DFT results

compound & space group & system & theory & remark & result \\
\hline
TiV2RuN2 & Imm2 & - & r²SCAN & - & total EPC strength λ 0.531; electronic mean free path at T = 300 K 2.470 nm \\
Sn3NbS2Se3 & P3m1, trigonal & - & r2SCAN+rVV10 & - & V/N 24.5 Å³/atom \\
B19 nitinol & - & - & PBEsol & doubtful: it relaxed to a cell whose proportions differ from the given one's by over 8%; without LO-TO splitting & maximum zone-center phonon frequency (no LO-TO splitting) 266 cm⁻¹ \\
MgMo2O4 & Fd-3m, cubic & under 3 GPa & MS-PBEl & - & electronic density of states near the Fermi level (within about 0.4 eV) 0.468 states/eV per atom \\